First-principles data

Within r2SCAN, arsenic vacancy near the Al₂O₃/In₀.₅Ga₀.₅As(110) interface (site 9.1 Å inside In₀.₅Ga₀.₅As from interface 2, where the lower (110) face of In₀.₅Ga₀.₅As meets Al₂O₃, with 2 Ga and 2 In nearest neighbours) (remark: one site in one model; one charge is only metastable; the defect moves or rebonds away from this site; the same calculation in HSE06 missed its lab check) is found to have a -1/-3 CTL relative to the In₀.₅Ga₀.₅As VBM of 0.86 eV and a -2/-3 CTL relative to the In₀.₅Ga₀.₅As VBM of 0.81 eV.